Calculated properties

## orthorhombic perovskite zinc metagermanate, Cu_Ge defect, 1 in every 8 substituted
vdW-DF2 results
total magnetization of the cell: 1 Bohr magnetons
largest single-site spin moment (m_max): 0.395 Bohr magnetons

## rhombohedral bismuth iron oxide (space group R3c, #161), Be_Bi defect, 1 in every 8 substituted
PBEsol+SOC results
total magnetization of the cell: 0.997 Bohr magnetons
largest single-site spin moment (m_max): 3.622 Bohr magnetons
largest single-atom μ_orb (magnitude): 0.026 Bohr magnetons